First-principles data

Crystal & Symmetry & System & Theory & Remark & Result \\
\hline
La$_{3}$Si$_{2}$ & P4/mbm & on the lattice of Pu3Si2 & rev-vdW-DF2+U & - & DOS near E$_{F}$ (about ±0.2 eV) 1.049 states/eV per atom \\
PbGe$_{3}$ & P3m1 & on the lattice of SnGe3 & DFT-LDA & - & DOS near E$_{F}$ (about ±0.2 eV) 0.260 states/eV per atom \\
TaW$_{7}$ & C2/m & - & DFT (PBEsol) & - & DOS near E$_{F}$ (about ±0.2 eV) 0.390 states/eV per atom \\
NbMo & Pm$\bar{3}$m & -3% uniaxial strain along [110] & AM05 & - & DOS near E$_{F}$ (about ±0.2 eV) 0.568 states/eV per atom; mean Fermi speed 8.499 10⁵ m/s; E$_{strain}$ 11.01 meV/atom; applied uniaxial stress (σ > 0 for tension) -6.780 GPa \\
ordered Mg$_{0.5}$Zn$_{1.5}$La & P4/mmm & +4.5% shear strain between [110] and [001] & r2SCAN+SOC & - & DOS near E$_{F}$ (about ±0.2 eV) 0.755 states/eV per atom; E$_{strain}$ 4.400 meV/atom; shear stress 1.371 GPa \\
Fe$_{5}$In & P4/mmm & - & DFT (PBEsol) & doubtful & DOS near E$_{F}$ (about ±0.2 eV) 1.138 states/eV per atom; magnetocrystalline anisotropy energy (MAE, easy axis positive) -0.047 meV/atom; MCA energy density (+ easy axis, − easy plane) -0.604 MJ/m³ \\
La$_{2}$Rh$_{4}$FeBi$_{3}$ & P$\bar{4}$m2 & - & HISS & not the ground state & DOS near E$_{F}$ (about ±0.2 eV) 0.344 states/eV per atom; spin polarisation in the vicinity of the Fermi level 13.73 %; maximum local spin moment 3.443 μ_B \\
ordered Sn$_{0.5}$Ge$_{0.5}$ & Amm2 & -1.5% uniaxial strain along [100], other dimensions held & r2SCAN meta-GGA & - & DOS near E$_{F}$ (about ±0.2 eV) 0.365 states/eV per atom; applied uniaxial stress (σ > 0 for tension) -1.731 GPa \\
Co$_{4}$NiAg$_{3}$ & R$\bar{3}$m & on the lattice of Co4NiCu3 & AM05 & - & DOS near E$_{F}$ (about ±0.2 eV) 1.093 states/eV per atom; spin polarisation in the vicinity of the Fermi level -76.20 %; maximum local spin moment 1.527 μ_B \\
Pd3GeSe5 & R3 & - & LAK & - & DOS near E$_{F}$ (about ±0.2 eV) 0.316 states/eV per atom \\
Sr$_{2}$ErPt$_{4}$Si$_{3}$ & P$\bar{4}$m2 & on the lattice of Sr2ErPt4Ga3 & DFT (PBEsol) & - & DOS near E$_{F}$ (about ±0.2 eV) 1.059 states/eV per atom; spin polarisation in the vicinity of the Fermi level -53.63 %; maximum local spin moment 2.558 μ_B \\
TiMo$_{2}$S$_{2}$Se$_{4}$ & P3m1 & -3% uniaxial strain along [1-100] & DFT-LDA & - & DOS near E$_{F}$ (about ±0.2 eV) 0.227 states/eV per atom \\
BaAu$_{2}$ & P6/mmm & - & LAK & - & DOS near E$_{F}$ (about ±0.2 eV) 0.279 states/eV per atom; mean Fermi speed 6.877 10⁵ m/s \\
BaCu$_{3}$Si & P4/nmm & - & r2SCAN meta-GGA & - & DOS near E$_{F}$ (about ±0.2 eV) 0.527 states/eV per atom \\
Tl4S5Te & I4/m & - & MS1 & - & DOS near E$_{F}$ (about ±0.2 eV) 0.422 states/eV per atom \\
FePt$_{2}$Pd$_{6}$ & C2/m & +4.5% shear strain between [001] and [010] & vdW-DF2 & - & DOS near E$_{F}$ (about ±0.2 eV) 1.085 states/eV per atom; spin polarisation in the vicinity of the Fermi level -11.24 %; maximum local spin moment 3.148 μ_B \\